Calculated properties

Calculations on Sc2Fe3Co in #194 with r2SCAN yield a reflectance at a wavelength of 450 nm of 54 %, a reflectance at a wavelength of 550 nm of 52 %, a reflectance at a wavelength of 633 nm of 59 % and a reflectance at a wavelength of 650 nm of 61 %.

With r2SCAN, we obtain for V2CoNiIr2Al2 in #115 a reflectance at a wavelength of 450 nm of 55 %, a reflectance at a wavelength of 550 nm of 47 %, a reflectance at a wavelength of 633 nm of 46 % and a reflectance at a wavelength of 650 nm of 46 %.

Calculations on Y2AsSe in #123 with r2SCAN yield a reflectance at a wavelength of 450 nm of 26 %, a reflectance at a wavelength of 550 nm of 21 %, a reflectance at a wavelength of 633 nm of 15 % and a reflectance at a wavelength of 650 nm of 13 %.

With r2SCAN, we obtain for Nb3Ni2Pt3 in #71 a reflectance at a wavelength of 450 nm of 56 %, a reflectance at a wavelength of 550 nm of 62 %, a reflectance at a wavelength of 633 nm of 63 % and a reflectance at a wavelength of 650 nm of 63 %.

With r2SCAN, we obtain for FrAu in #63 a reflectance at a wavelength of 450 nm of 30 %, a reflectance at a wavelength of 550 nm of 29 %, a reflectance at a wavelength of 633 nm of 29 % and a reflectance at a wavelength of 650 nm of 29 %.

With r2SCAN, we obtain for Hf6ZnGa in #123 a reflectance at a wavelength of 450 nm of 57 %, a reflectance at a wavelength of 550 nm of 63 %, a reflectance at a wavelength of 633 nm of 61 % and a reflectance at a wavelength of 650 nm of 60 %.

Calculations on Zr2Pd2Ga3 in #12 with r2SCAN yield a reflectance at a wavelength of 450 nm of 52 %, a reflectance at a wavelength of 550 nm of 57 %, a reflectance at a wavelength of 633 nm of 58 % and a reflectance at a wavelength of 650 nm of 58 %.

With r2SCAN, we obtain for L10 MnIr in #123 a reflectance at a wavelength of 450 nm of 69 %, a reflectance at a wavelength of 550 nm of 64 %, a reflectance at a wavelength of 633 nm of 61 % and a reflectance at a wavelength of 650 nm of 61 %.

With r2SCAN, we obtain for Sr2CuAu in P21/m a reflectance at a wavelength of 450 nm of 45 %, a reflectance at a wavelength of 550 nm of 58 %, a reflectance at a wavelength of 633 nm of 51 % and a reflectance at a wavelength of 650 nm of 51 %.

Calculations on TiCu6Be6 in #71 with r2SCAN yield a reflectance at a wavelength of 450 nm of 51 %, a reflectance at a wavelength of 550 nm of 62 %, a reflectance at a wavelength of 633 nm of 66 % and a reflectance at a wavelength of 650 nm of 66 %.

With r2SCAN, we obtain for Zr2InSb3 in #115 a reflectance at a wavelength of 450 nm of 50 %, a reflectance at a wavelength of 550 nm of 46 %, a reflectance at a wavelength of 633 nm of 43 % and a reflectance at a wavelength of 650 nm of 44 %.

Calculations on Ti6GaC4 in #63 with r2SCAN yield a reflectance at a wavelength of 450 nm of 48 %, a reflectance at a wavelength of 550 nm of 48 %, a reflectance at a wavelength of 633 nm of 49 % and a reflectance at a wavelength of 650 nm of 49 %.

Calculations on Sr2Mg5Zn12 in #166 with r2SCAN yield a reflectance at a wavelength of 450 nm of 70 %, a reflectance at a wavelength of 550 nm of 72 %, a reflectance at a wavelength of 633 nm of 75 % and a reflectance at a wavelength of 650 nm of 76 %.

Calculations on YAu6Si2 in #123 with r2SCAN yield a reflectance at a wavelength of 450 nm of 50 %, a reflectance at a wavelength of 550 nm of 51 %, a reflectance at a wavelength of 633 nm of 58 % and a reflectance at a wavelength of 650 nm of 60 %.

With r2SCAN, we obtain for La4Pd3Au in #25 a reflectance at a wavelength of 450 nm of 41 %, a reflectance at a wavelength of 550 nm of 49 %, a reflectance at a wavelength of 633 nm of 49 % and a reflectance at a wavelength of 650 nm of 50 %.

Calculations on La2SiP in #63 with r2SCAN+rVV10 yield a reflectance at a wavelength of 450 nm of 36 %, a reflectance at a wavelength of 550 nm of 36 %, a reflectance at a wavelength of 633 nm of 38 % and a reflectance at a wavelength of 650 nm of 38 %.